DFT results

Calculations on a surface Ta atom (bonded to H and 10 Ta; 0.1 Å below the adsorbate-free surface's top heavy atom) beside reacted AlMe3 (split into C2H5Al (on Ta), H (on Ta) and CH3 (on Ta)) on clean (110) surface of tantalum (adsorbed at a surface density of 0.81 × 10¹⁴ per cm²) with r2SCAN+rVV10 (remark: other products may be lower) yield a Ta–H bond length of 1.87 Å, a minimum bond distance r_min(Ta–Ta) of 2.74 Å and a max. Ta-Ta bond distance of 3.28 Å.
With r2SCAN meta-GGA, we obtain for Fe on Y's site in cubic Y2O3 [Ia-3] (in its lowest form at each charge) (remark: the supercell may bias an open shell's anisotropy; not checked against measurements) a P_min (q = -1, EF at VBM), lowest principal value of the elastic dipole tensor Pij (P > 0 for expansion) of -6.3 eV, a second-largest principal value of the elastic dipole tensor Pij at q = -1 with the Fermi level at the valence band edge (positive sign for expansion) of -4.9 eV and a largest principal value of the elastic dipole tensor in charge state -1 with the Fermi level at the VBM (positive for lattice expansion) of -3.2 eV.